Calculated properties

We ran PBEsol ΔSCF on r²SCAN+rVV10 geometries on a Cl atom (in BCl2; bonded to B; Cl-B 1.84 Å) of reacted BCl3 (split into BCl2 (on O) and Cl (on Al)) on non-crystalline Al2O3 carrying 7.2 fluorine atoms per nm² of surface (coverage = 0.90/nm2) (remark: its lab check passed, but had no case like this; one small patch, and a learned potential made the glass; the surface is metastable, as it has a lower form; other products may be lower) and found that its core-level Cl 2p3/2 binding energy (from the vacuum level of the adsorbate-free surface, calibrated to one measured line) is 205.96 eV.
We ran r²SCAN on a Ga atom (bonded to 4 O; to 5 O without the defect; 2.73 Å from the defect) at interstitial H (charge -1; as H on metal; nearest metals In at 1.7 Å, Zn at 2.5 Å, Ga at 2.7 Å, Ga at 2.7 Å and Ga at 3.6 Å) in a-InGaZnO4 model prepared by cooling at 3 K/ps (remark: such values missed their lab check; a learned potential made the glass; usually not the lowest form at this charge; includes a lasting rearrangement of the glass; the sign means little, as η is near 1) and found that its quadrupole coupling C_Q of ⁷¹Ga is 11.3 MHz and its field-gradient asymmetry η is 0.99.
We ran harmonic transition-state theory on RPBE//rev-vdW-DF2 on the elementary step cyclo[C(CH2CH3)(SiCl3)CHCHCHCH]* → cyclo[C(CH2CH3)(SiCl2)CHCHCHCH]* + Cl* over Si-terminated IrSi(011) (lattice parameters b < a < c) and found that its log10 of the forward rate constant in s⁻¹ (200 °C) is -11.8, its log10 of the forward rate constant in s⁻¹ (300 °C) is -7.4, its log10 of the forward rate constant in s⁻¹ (400 °C) is -4.3, its log10 of the backward rate constant in s⁻¹ (300 °C, per site at unit coverages) is -19.1 and its log10 of the reaction probability per collision from the gas (300 °C) is -26.8.
When H-doped SnO2 (P42/mnm, 1.56% of O sites substituted, 8.6×10²⁰ cm⁻³) (periodically repeated neutral dopants, lattice constants fixed at the undoped r2SCAN values, no SOC) is calculated with TASK on r²SCAN geometries (remark: not checked against measurements), the number of free electrons per dopant is 1.
When one impact of a neutral 15 eV Ar atom on bare Cu(111) (incident along the normal, on a line that passes 0.71 Å from Cu at the top and 1.90 Å from Cu at the top, slab at 0 K, depths below the host's highest atom, negative above it) is calculated with r²SCAN molecular dynamics (remark: one trajectory, not a mean), the kinetic energy of the projectile (at 53 fs) is 2.24 eV, the kinetic energy of the projectile (at 70.6 fs) is 3.08 eV, the kinetic energy of the projectile (at 86.8 fs) is 3.59 eV, the kinetic energy of the projectile (at 102.3 fs) is 3.75 eV, the kinetic energy of the projectile (at 117.5 fs) is 3.79 eV and the kinetic energy of the projectile (at 132.7 fs) is 3.79 eV.
We ran r²SCAN on Mo on Si's site in a stack of amorphous SiO2 between Mo(110) electrodes with 1.8 more O per nm² (distance 2.4 Å to the electrode's outermost atomic plane, interface 1, bonds to 4 O, 8.9×10¹³ cm⁻²) (remark: one site in one model; includes another atom's leaving its site; includes a wider rearrangement of the stack; only its sign was checked against measurements) and found that its shift of the electron barrier (positive if the effective work function rises) is 0.28 eV.
When Os on Si's site in beta-Si3N4 [P63/m] (net spin 2 μB at charge +2 and 1 μB at charge +1) is calculated with DD-r²SCAN (remark: the spin is unsure; such barriers missed their lab check, and real ones can be far lower), the classical capture barrier from the configuration-coordinate curves (hole capture at charge +1) is 0.00 eV and the Marcus capture barrier (hole capture at charge +1) is 0.00 eV.
We ran DD-PBE0 on interstitial chlorine in amorphous indium gallium zinc oxide (In:Ga:Zn = 2:1:2) (E_F = E_CBM, μ = ½E(Cl2)) (remark: a learned potential made the glass; not checked against measurements) and found that its standard deviation over sites of the formation energy (charge -1) is 0.45 eV.
When one H2 molecule in phosphosilicate glass (PSG) with P:Si = 1:8 (Si32P4O74 model) (lowest-energy solute site in one amorphous cell, centred 2.94 Å from the nearest atom of the solute-free host, minimum solute–host separation r(H–O) = 2.60 Å) is calculated with rev-vdW-DF2 on r²SCAN+rVV10 geometries (remark: not checked against measurements; the glass is a bond-switching model), the solution energy (from the free gas, negative if bound) is -0.12 eV.
We ran B2GP-PLYP-D3(BJ)//ωB97X-D3(BJ) on the gas-phase dissociation InMeF2 → InMeF + F (remark: not checked against measurements) and found that its bond dissociation energy at 0 K is 4.72 eV.
When polar orthorhombic (Pca21) Hf0.5Zr0.5O2 with uncompensated vacancies on 1.56% of the O sites ((111) film at +2% biaxial strain, one quasi-random Hf16Zr16O63 cell, single domain, axis 1 the long one and 3 along the polarization as counted from fluorite) is calculated with r²SCAN (remark: not checked against measurements), the piezoelectric constant e33 is -1.59 C/m², the piezoelectric constant e31 is -2.82 C/m², the piezoelectric constant e32 is -1.88 C/m², the piezoelectric constant e15 is -0.46 C/m² and the piezoelectric constant e24 is 0.67 C/m².
When the reaction Hf(NEtMe)4 → C12H31HfN4* + H* (by C-H scission; Hf(NEtMe)4 = tetrakis(ethylmethylamido)hafnium) at a full inhibitor layer of pyridine (bound by pyridine → pyridine*; 2.5 per nm²) on clean (0001) facet of Ru (A = 1.57 nm² per cell) is calculated with r²SCAN+rVV10 (remark: the inhibitors move aside, over an unknown barrier), the reacting C-H distance at the transition state is 1.61 Å, the reacting H-Ru distance at the transition state is 1.74 Å and the reacting C-Ru distance at the transition state is 3.16 Å.